Calculated properties

At the r²SCAN and HSE06 level, BaCrO$_6$Te in C2 shows a band center of the strongest IR absorption of 455 cm-1, a highest infrared intensity among the vibrational modes of 1018 km/mol, a total infrared absorption intensity of 6589 km/mol and a highest infrared-active longitudinal optical mode frequency of 741 cm-1.